r2SCAN + spin-orbit coupling gives Sr$_2$CuFeO$_3$S (P4/nmm, no. 129) an orbital contribution to the Fe magnetic moment with spins oriented along the c axis of 0.017 μB and a μ$_{orb}$ of Fe (spins ∥ [110]) of 0.018 μB.
r2SCAN gives ZnGeAsP (Cc, no. 9) a root mean square displacement (RMSD) of Zn along the crystallographic a axis at 298 K of 0.098 Å, a u$_{rms}$(Zn) along b at 298 K of 0.098 Å, a Zn c-axis RMS displacement at 298 K of 0.100 Å, a root mean square displacement (RMSD) of Ge along the crystallographic a axis at 298 K of 0.082 Å, a u$_{rms}$(Ge) along b at 298 K of 0.083 Å and a Ge c-axis RMS displacement at 298 K of 0.080 Å.
r2SCAN predicts that LaPtGaSi (Cmcm, no. 63) has a main component V$_{zz}$ of the EFG tensor at Pt of -0.90 ×10²¹ V/m² and a η$_Q$(Pt) of 0.68.
r2SCAN predicts that the 193Ir nuclear gamma resonance (NGR) spectrum of Ca$_2$RhIrSn$_4$ (Amm2, no. 38) has an iridium quadrupole splitting Δ of -1.59 mm/s, a main component V$_{zz}$ of the EFG tensor at Ir of -9.81 ×10²¹ V/m² and a η$_Q$(Ir) of 0.58.